Calculated properties

- Cu in place of one Ti atom 0.8 Å below the Si/Ti-terminated TiSi(210) surface, axes b < c < a: rev-vdW-DF2 height of Cu above the clean surface's top atoms -0.89 Å, displacement of Cu from the lattice site 0.11 Å, distance from Cu to the nearest Si 2.44 Å, Bader charge of Cu -0.04 e, largest displacement of a host atom 0.07 Å